r2SCAN+rVV10 gives the band of the rock of CH3 bonded to C (mixed with the rock of CH2 bonded to C and N; the lower in wavenumber of 2 such; 2 modes per cell) at the reacting site after the step N-H* + Hf(NEtMe)4 → N-Hf(NEtMe)3* + HNEtMe on Si(100)-(2×1), with one NH2 and one H on each dimer, and every NH2 on the same side of the row (1.2 nm² cell) (remark: the product may have lower forms) a share of the named motion in the band of 47 %.
r2SCAN+rVV10 gives the band of the bend of CH bonded to two C and two Ta (mixed with the skeletal bend at CH bonded to two C and two Ta; the 9th highest in wavenumber of 9 such; one mode per cell) at the reacting site after the step RuCp2 → Ru(C5H5)* + C5H5* on bare Ta(110) (1.2 nm² cell) (remark: the product may have lower forms) a share of the named motion in the band of 52 %.
r2SCAN+rVV10 predicts that the band of the torsion of OH bonded to Si (one mode per cell) at the reacting site after the step O-H* + SiPh(OMe)3 → O-SiPh(OMe)2* + MeOH on (101)-oriented alpha-cristobalite SiO2 with 4.9 Q3 Si-OH surface sites per nm² (cell area 1.6 nm²) (remark: the product may have lower forms) has a share of the named motion in the band of 53 %.
r2SCAN+rVV10 gives the band of the Al-O stretch of OH bonded to two Al (mixed with the Al-O stretch of OH bonded to two Al and Ti; the lower in wavenumber of 2 such; one mode per cell) at the reacting site after the step O-SiMe3* + TiCl4 → O-TiCl3* + SiMe3Cl (earlier: SiMe3(NMe2) binds at O-H and loses NMe2 as HNMe2) on hydroxyl-covered (0001) face of alpha-Al2O3 with 15.3 bridged OH groups/nm² (cell area 1.4 nm²) (remark: the product may have lower forms; less sure, as it couples to atoms that were held) a share of the named motion in the band of 41 %.
r2SCAN+rVV10 predicts that the band of the antisymmetric Si-Cl stretch of Cl bonded to Hf and Si (mixed with the antisymmetric Hf-O stretch of O bonded to three Hf and Si; antisymmetric Hf-O stretch of OH bonded to two Hf; one mode per cell) at the reacting site after the step O-H* + SiCl4 → O-SiCl3* + HCl on OH-covered monoclinic HfO2(-111) (2.3 terminal OH nm⁻², 2.3 bridging OH nm⁻²) (cell area 1.3 nm²) (remark: the product may have lower forms; less sure, as it couples to atoms that were held) has a share of the named motion in the band of 39 %.
r2SCAN+rVV10 gives the band of the torsion of CH3 bonded to three Mo (mixed with the rock of CH3 bonded to three Mo; one mode per cell) at the reacting site before the step Me* + H* → CH4 (earlier: CH4 dissociates at a bond to H) on bare Mo(110) (1.1 nm² cell) a share of the named motion in the band of 69 %.
r2SCAN+rVV10 predicts that the band of the bend of IrH bonded to 9 Ir and Si (mixed with the Si-Cl stretch of Cl bonded to Ir and Si; the lower in wavenumber of 2 such; one mode per cell) at the reacting site before the step SiH2Cl* → SiH2* + Cl* (earlier: SiH2Cl2 dissociates at its bond to Cl) on clean Ir(111) surface (cell area 1.0 nm²) (remark: one H had left the Si atom beforehand, which the equation doesn't show) has a share of the named motion in the band of 46 %.
r2SCAN+rVV10 gives the band of the rock of NH2 bonded to Si (mixed with the antisymmetric Si-N stretch of NH bonded to two Si; 3 modes per cell) at the reacting site before the step N-H* + Hf(OMe)4 → N-Hf(OMe)3* + MeOH on β-Si3N4(0001) with 6.0 NH2 and 6.0 NH per nm² (1.5 nm² cell) (remark: less sure, as it couples to atoms that were held) a share of the named motion in the band of 68 %.